DFT results

## ordered In₀.₂₅Ga₀.₇₅As (P4̄3m), neutral In vacancy, 32 atoms per supercell, pure elements as reference
r2SCAN+D3(BJ)-ATM results
remark: doubtful: it includes the strain energy of another functional's geometry
formation energy E_f: 3.75 eV

## Pb2SnS2Te (P3m1), neutral S interstitial, 24-atom cell, from the pure elements
DFT (PBEsol) results
remark: doubtful: it includes the strain energy of another functional's geometry
formation energy E_f: 0.83 eV

## zinc-blende gallium nitride (F4̄3m), neutral interstitial N, 32-atom supercell, Ga-rich conditions
DFT (LDA) results
remark: doubtful: it includes the strain energy of another functional's geometry
formation energy E_f: 6.29 eV

## HfNi5 (F-43m), neutral C interstitial, 24-atom cell, Ni-rich
DFT (PBEsol) results
formation energy E_f: 1.06 eV

## Al₃Rh₂Ir (Cmmm), neutral Al-on-Ir antisite defect, 24 atoms per supercell, pure elements as reference
MACE-MPA-0 (machine-learned potential) results
formation energy E_f: 2.30 eV

## Ni₃CoSi₈ (Pmmm), neutral interstitial Co, 24 atoms per supercell, pure elements as reference
DFT (PBE) results
remark: doubtful: it includes the strain energy of another functional's geometry
formation energy E_f: 0.46 eV

## BiSb₃SeTe₅ (Cm), neutral Sb-on-Te antisite defect (site 2 of 5), 30 atoms per supercell, pure elements as reference
r2SCAN+rVV10 results
remark: doubtful: it includes the strain energy of another functional's geometry
formation energy E_f: 0.73 eV

## germanium nitride (Ge₃N₄) (P31c), neutral Ge vacancy (site 1 of 2), 28-atom supercell, N-rich conditions
BLYP results
remark: doubtful: it includes the strain energy of another functional's geometry
formation energy E_f: 7.83 eV

## C16 CuAl₂, neutral Al vacancy, 24-atom supercell, Cu-rich conditions
SevenNet-l3i5 (machine-learned potential) results
formation energy E_f: 0.59 eV

## TaSi₃C₄ (P3m1), neutral Si vacancy (site 2 of 3), 32 atoms per supercell, pure elements as reference
DFT (r2SCAN) results
remark: doubtful: it includes the strain energy of another functional's geometry
formation energy E_f: 5.23 eV

## ZrHf₃Ca₄S₁₂ (Pm), neutral S vacancy (site 7 of 12), 40 atoms per supercell, pure elements as reference
DFT (PBEsol) results
formation energy E_f: 3.26 eV

## lithium hexafluorohafnate (Li₂HfF₆) (P3̄1m), neutral Li vacancy, 27 atoms per supercell, pure elements as reference
MACE-MPA-0 (machine-learned potential) results
formation energy E_f: 5.58 eV

## Sc3AlN4 (P4/mmm), neutral N vacancy (next to 6 Sc), 32-atom cell, from the pure elements
MACE-MPA-0 (machine-learned potential) results
formation energy E_f: 3.47 eV

## Sn6Ge5Si (P1), neutral Ge vacancy (site 4 of 5), 24-atom cell, from the pure elements
DFT (PBE) results
formation energy E_f: 2.19 eV

## shandite-type Pb₂Rh₃Se₂, neutral Rh-on-Pb antisite defect (8-fold site), 28 atoms per supercell, pure elements as reference
DFT (PBEsol) results
formation energy E_f: 2.47 eV

## Sn₃Pb₃S₃Te₂Se (Cm), neutral S-on-Pb antisite defect (site 2 of 2), 36 atoms per supercell, pure elements as reference
r2SCAN+rVV10 results
remark: doubtful: it includes the strain energy of another functional's geometry
formation energy E_f: 1.76 eV

## GeSi3O8 (C2/m), neutral Si vacancy (site 1 of 2), 36-atom cell, from the pure elements
SevenNet-l3i5 (machine-learned potential) results
formation energy E_f: 14.02 eV

## WNbS₄ (P6̄m2), neutral W vacancy, 24 atoms per supercell, pure elements as reference
optB88-vdW results
remark: doubtful: it includes the strain energy of another functional's geometry
formation energy E_f: 5.78 eV

## Ge₄S₂SeTe, neutral Ge-on-Se antisite defect in a sheet, 32 atoms per supercell, pure elements as reference
DFT (PBEsol) results
formation energy E_f: 1.91 eV

## ordered Mg₀.₅Zn₀.₅O (R3̄m), neutral O vacancy (next to 6 Mg), 32 atoms per supercell, pure elements as reference
DFT (PBE) results
formation energy E_f: 6.57 eV

## ordered Sr₀.₇₅Ca₀.₂₅Si₂ (R32), neutral Si vacancy (site 1 of 2), 24 atoms per supercell, pure elements as reference
DFT (LDA) results
remark: doubtful: it includes the strain energy of another functional's geometry
formation energy E_f: 1.36 eV

## SnGe2SiO8 (C2/m), neutral O vacancy (next to 2 Ge and 1 Si), 36-atom cell, from the pure elements
DFT (LDA) results
remark: doubtful
formation energy E_f: 4.97 eV

## ZnLaPO (Pmmn), neutral interstitial O, biaxially strained by +0.5% in the (100) plane (ordered-cell indices), supercell of 32 atoms, chemical potentials of the pure elements
DFT (PBE) results
formation energy E_f: -1.90 eV

## ordered In₀.₅Ga₀.₅N (R3m), neutral N vacancy (next to 1 Ga and 3 In), 28 atoms per supercell, pure elements as reference
MACE-MPA-0+D3(BJ) (machine-learned potential) results
formation energy E_f: 1.04 eV

## ordered Sn₀.₅Ge₀.₅ (P3m1), neutral Sn vacancy (site 1 of 4), 32-atom supercell, Ge-rich conditions
DFT (LDA) results
formation energy E_f: 2.37 eV

## D019 Ni₃Zr, neutral Zr-on-Ni antisite defect, 24-atom supercell, Ni-rich conditions
DFT (r2SCAN) results
formation energy E_f: 3.95 eV

## GaFeLuO₄ (R3m), neutral Ga-on-Lu antisite defect, 28 atoms per supercell, pure elements as reference
DFT (PBE) results
formation energy E_f: 5.23 eV

## Al₂NP (R3̄m), neutral N vacancy, 28 atoms per supercell, pure elements as reference
DFT (PBE) results
remark: doubtful: it includes the strain energy of another functional's geometry
formation energy E_f: 3.59 eV

## orthorhombic palladium monogermanide, neutral N interstitial, 32-atom supercell, Ge-rich conditions
PET-OMAD-S (machine-learned potential) results
formation energy E_f: 2.31 eV

## InAlN2 (P3m1), neutral Li interstitial, 36-atom cell, from the pure elements
DFT (PBEsol) results
formation energy E_f: 1.00 eV

## Al₂Ga₂InSb₅ (Cm), neutral In-on-Al antisite defect (site 1 of 2), 30 atoms per supercell, pure elements as reference
DFT (r2SCAN) results
remark: doubtful: it includes the strain energy of another functional's geometry
formation energy E_f: -0.01 eV

## Sn₂GeSi₃N₈ (Pm), neutral Si-on-Sn antisite defect (site 2 of 2), 28 atoms per supercell, pure elements as reference
AM05 results
remark: doubtful: it includes the strain energy of another functional's geometry
formation energy E_f: -3.99 eV